Simulation summary

RPBE//rev-vdW-DF2 run on dissociation of adsorbed CH2C(O)CHC(C)O into adsorbed CHC(O)CHC(C)O and H on Mo(111) (remark: not checked against measurements) finished: reaction energy with each species adsorbed separately = 0.16 eV
RPBE//rev-vdW-DF2 run on reaction Ru(tmm)(CO)3* → Ru(tmm)(CO)2* + CO* on Ru(10-11), tmm: trimethylenemethane (remark: this method puts whole depositions too far uphill) finished: reaction energy with each species adsorbed separately = -0.72 eV